DFT results

At the DFT (LDA) level, β′-AuZn shows a N(E) within ~0.2 eV of E$_F$ of 0.232 states/eV per atom and an average Fermi velocity of 14.64 10⁵ m/s. According to DFT (PBEsol), Zr$_2$Ni (I4/mcm, #140) (at 6 GPa) has a N(E) within ~0.2 eV of E$_F$ of 0.972 states/eV per atom, a direction-averaged Drude plasma frequency of 3.700 eV, a bare in-plane plasma frequency ω$_p$,ab of 3.811 eV, a ħω_p,c of 3.467 eV, a mean ρ$_0$ × λ over crystal directions of 10.83 10⁻¹⁶ Ω m² and a basal-plane ρλ of 10.28 10⁻¹⁶ Ω m². At the DFT (r2SCAN) level, tetragonal diplatinum silicide shows a N(E) within ~0.2 eV of E$_F$ of 0.234 states/eV per atom, an average Fermi velocity of 11.18 10⁵ m/s, a direction-averaged Drude plasma frequency of 7.356 eV, a bare in-plane plasma frequency ω$_p$,ab of 6.167 eV, a ħω_p,c of 9.288 eV and a mean ρ$_0$ × λ over crystal directions of 11.06 10⁻¹⁶ Ω m². According to rSCAN, hcp ruthenium metal has a N(E) within ~0.2 eV of E$_F$ of 0.765 states/eV per atom and an average Fermi velocity of 6.827 10⁵ m/s. According to DFT (PBEsol), TiWN$_2$ (P$\bar{6}$m2, #187) has a N(E) within ~0.2 eV of E$_F$ of 0.228 states/eV per atom, an average Fermi velocity of 2.388 10⁵ m/s, an isotropic shear modulus μ (Hill approximation) of 244.0 GPa, a modulus of elasticity (Hill average) of 591.0 GPa, a C11 of 662.1 GPa and a C12 of 207.6 GPa. At the DFT (PBE) level, hcp Y (P63/mmc) shows a N(E) within ~0.2 eV of E$_F$ of 1.933 states/eV per atom, an average Fermi velocity of 2.810 10⁵ m/s, a direction-averaged Drude plasma frequency of 3.989 eV, a bare in-plane plasma frequency ω$_p$,ab of 3.340 eV, a ħω_p,c of 5.042 eV and a mean ρ$_0$ × λ over crystal directions of 10.32 10⁻¹⁶ Ω m². At the DFT (PBEsol) level, cubic Laves phase TaBe$_2$ shows a N(E) within ~0.2 eV of E$_F$ of 0.645 states/eV per atom, a direction-averaged Drude plasma frequency of 3.212 eV and a mean ρ$_0$ × λ over crystal directions of 16.25 10⁻¹⁶ Ω m². At the DFT (PBE) level, Ru3Mo (P4/mmm) (on the lattice of W3Mo) shows a N(E) within ~0.2 eV of E$_F$ of 1.870 states/eV per atom, a degree of spin polarisation around E$_F$ of -3.51 % and a largest single-site spin moment (m$_{max}$) of 0.528 μ_B. According to DFT (PBE), beta-lithium aluminide (Fd$\bar{3}$m, #227) has a N(E) within ~0.2 eV of E$_F$ of 0.175 states/eV per atom and an average Fermi velocity of 5.507 10⁵ m/s. According to PW91, bcc sodium (at 8 GPa) has a N(E) within ~0.2 eV of E$_F$ of 0.359 states/eV per atom, an average Fermi velocity of 11.75 10⁵ m/s, a direction-averaged Drude plasma frequency of 7.336 eV and a mean ρ$_0$ × λ over crystal directions of 10.45 10⁻¹⁶ Ω m². When Na (Im-3m) at ambient pressure is measured, the plasma energy is 5.91 eV (from optical plasma edge, core polarisation neglected). According to DFT (PBEsol), SrZn$_5$ (P6/mmm, #191) has a N(E) within ~0.2 eV of E$_F$ of 0.337 states/eV per atom. According to DFT (LDA), ZrCu$_2$Al (Fm$\bar{3}$m, #225) (on the lattice of ZrCu2In) has a N(E) within ~0.2 eV of E$_F$ of 0.330 states/eV per atom and an average Fermi velocity of 6.932 10⁵ m/s. According to DFT (LDA), nickeline (NiAs) (P63/mmc) (-1% biaxial strain in the (11-20) plane) has a N(E) within ~0.2 eV of E$_F$ of 0.565 states/eV per atom, an average Fermi velocity of 5.666 10⁵ m/s, an E$_{strained}$ − E$_{unstrained}$ of 1.885 meV per atom and a ⟨σ$_∥$⟩ (tension positive) of -2.320 GPa. According to PBEsol+SOC, Mo$_2$AsN (P$\bar{6}$m2, #187) has a N(E) within ~0.2 eV of E$_F$ of 0.543 states/eV per atom and an average Fermi velocity of 4.545 10⁵ m/s. According to DFT (PBEsol), NiAs-type scandium monotelluride (-1.2% uniaxial strain along [0001]) has a N(E) within ~0.2 eV of E$_F$ of 0.745 states/eV per atom, an average Fermi velocity of 3.502 10⁵ m/s, a direction-averaged Drude plasma frequency of 3.194 eV, a bare in-plane plasma frequency ω$_p$,ab of 2.849 eV, a ħω_p,c of 3.791 eV and a mean ρ$_0$ × λ over crystal directions of 17.96 10⁻¹⁶ Ω m². At the SCAN level, Sc$_3$PbC (Pm$\bar{3}$m, #221) shows a N(E) within ~0.2 eV of E$_F$ of 0.489 states/eV per atom.